Simulation summary

Task: estimate the HSE06 on r2SCAN geometries result for an O atom (bonded to 2 Ga and 2 Zn at 1.89 to 2.22 Å) in gallium zinc oxide (amorphous, 1 Ga per 1 Zn) (quenched sample no. 8, free of defects) (remark: such values missed their lab check; a learned potential made the glass).
Answer: quadrupole coupling C_Q of ¹⁷O 2.99 MHz

Task: estimate the LAK on r2SCAN geometries result for an O atom (of a hydroxyl; neighbours In at 2.14 Å (which has 5 O), In at 2.24 Å (6 O); H at 0.992 Å; 0.99 Å from the defect) at two interstitial H from a split H2 (charge 0; as one H on metal and a hydroxyl; the metals nearest to either H are Zn at 1.6 Å, Zn at 1.7 Å, In at 2.6 Å, Zn at 2.6 Å and In at 2.6 Å) in indium zinc oxide (amorphous, 2 In per 1 Zn) (remark: such values missed their lab check; a learned potential made the glass; the sign means little, as η is near 1).
Answer: quadrupole coupling C_Q of ¹⁷O 4.94 MHz and field-gradient asymmetry η 0.90